Computed values

Formula	Space group	Case	Functional	Remark	Maximum PF/τ at 300 K [×10¹⁰ W/(m K² s)]	Maximum PF/τ at 600 K [×10¹⁰ W/(m K² s)]	Maximum PF/τ at 900 K [×10¹⁰ W/(m K² s)]
Y5ScN6	C2/m, no. 12	hole carriers	r2SCAN with spin–orbit coupling	The undoped crystal's own electrons and holes change the coefficient by 10 μV/K or more up to 10¹⁸ per cm³ at 600 K and up to 10¹⁹ at 900 K, and the second set's often at heavier doping and lower temperature too. Those values, of which some even have their sign reversed, hang on the gap, and on giving electrons and holes the same relaxation time. r2SCAN usually makes a gap too narrow. HSE06 gives these bands a gap of 1.05 eV	11	37	81